DFT results

transition-state theory on r2SCAN+rVV10 run on clean (001) facet of monoclinic WO3, reaction WF6 → WF5* + F* (dissociative adsorption), slab model with a 1.08 nm² lateral cell (remark: this method missed its lab check on barriers) finished: log10 of the rate of crossing the barrier in s⁻¹ (from the gas at 1 Torr, per free site, 100 °C) = 2.5, log10 of the rate of crossing the barrier in s⁻¹ (from the gas at 1 Torr, per free site, 200 °C) = 2.0, log10 of the rate of crossing the barrier in s⁻¹ (from the gas at 1 Torr, per free site, 300 °C) = 1.7, log10 of the rate of crossing the barrier in s⁻¹ (from the gas at 1 Torr, per free site, 400 °C) = 1.5, log10 of the rate constant of crossing the barrier in s⁻¹ (from the adsorbed state, 100 °C) = 5.3, log10 of the rate constant of crossing the barrier in s⁻¹ (from the adsorbed state, 200 °C) = 6.5
PBEsol on HSE06 geometries run on GaN, defect pair of an iron atom occupying a gallium lattice site and fluorine in an interstitial position, charge -1, spin 5/2, about Cs symmetry, nucleus: Ga with 4 N at 1.91 to 1.95 Å, 3.2 Å from the atom with the most spin, mean of 2 alike finished: quadrupole coupling eQVzz/h of ⁶⁹Ga = -7.26 MHz, net spin on the atom (in its Voronoi cell) = 0.011 electrons
harmonic transition-state theory on r2SCAN+rVV10//rev-vdW-DF2 run on reaction Pt(CH2CHCH2)2* → Pt(CH2CHCH2)(CH2CHCH)* + H* on Si-terminated PtSi(011) (axes b < a < c) precovered with 3.8 N(CH3)2 per nm², slab area 1.58 × 10⁻¹⁴ cm² per cell (remark: the same calculation in rev-vdW-DF2 missed its lab check on clean surfaces' barriers; may be too fast, as any rise to the separated fragments isn't counted) finished: log10 of the forward rate constant in s⁻¹ (200 °C) = -1.7, log10 of the forward rate constant in s⁻¹ (300 °C) = 0.9, log10 of the forward rate constant in s⁻¹ (400 °C) = 2.7, log10 of the reaction probability per collision from the gas (300 °C, if the layer doesn't block it) = 0.0
HSE06 on r2SCAN geometries run on amorphous multicomponent oxide with In, Ga and Zn cations in a mole ratio of 3:1:1, O atom (bonded to 2 In, 1 Ga and 1 Zn; 2.71 Å from the defect) at interstitial H (charge -1; as a hydroxyl; nearest metals Zn at 2.3 Å, In at 2.4 Å, In at 2.5 Å, In at 3.0 Å and In at 3.2 Å) (remark: such values missed their lab check; a learned potential made the glass; it may ionize in a larger cell; metals trap two of the electrons, and in HSE06 such forms are almost never as stable as charge +1) finished: quadrupole coupling C_Q of ¹⁷O = 1.72 MHz
harmonic transition-state theory on rev-vdW-DF2 run on the reaction Ru(dmbd)(CO)3* → Ru(CH3C(CH2)C(CH2)CH2)(CO)3* + H* on Ru(10-15) precovered with 5.9 CO per nm², 1.69 nm² cell, dmbd: 2,3-dimethylbutadiene (remark: this method missed its lab check on clean surfaces' barriers; may be too fast, as any rise to the separated fragments isn't counted) finished: log10 of the forward rate constant in s⁻¹ (200 °C) = 10.2, log10 of the forward rate constant in s⁻¹ (300 °C) = 10.6, log10 of the forward rate constant in s⁻¹ (400 °C) = 10.9
harmonic transition-state theory on optB88-vdW//rev-vdW-DF2 run on *CH3OH → *CH3O + *H over Ir(100) (remark: the same calculation in rev-vdW-DF2 missed its lab check on barriers) finished: log10 of the forward rate constant in s⁻¹ (200 °C) = 8.6, log10 of the forward rate constant in s⁻¹ (300 °C) = 9.2, log10 of the forward rate constant in s⁻¹ (400 °C) = 9.7, log10 of the backward rate constant in s⁻¹ (300 °C, per site at unit coverages) = 5.0, log10 of the reaction probability per collision from the gas (300 °C) = -0.7
rev-vdW-DF2 run on the reaction HCOOH* → HCOO* + H* on Rh(111) precovered with 1.9 acac per nm², 1.57 nm² cell, acac: acetylacetonate (remark: not checked against measurements) finished: reaction energy (each species adsorbed separately) = -0.55 eV
r2SCAN+rVV10 run on α-cristobalite SiO2(101) with 4.9 single silanols per nm², band of the skeletal bend at N bonded to two C, Hf and N (mixed with the skeletal bend at Hf bonded to two Cl, two N and two O; 2 modes per cell) at the reacting site after the step O-HfCl3* + Me2NNH2 → O-HfCl2(NHNMe2)* + HCl (earlier: HfCl4 binds at O-H and loses Cl as HCl), 1.6 nm² cell (remark: such values missed their lab check in r2SCAN+rVV10; the product may have lower forms) finished: harmonic wavenumber (intensity-weighted mean) = 483 cm-1, harmonic wavenumber with D in place of H = 433 cm-1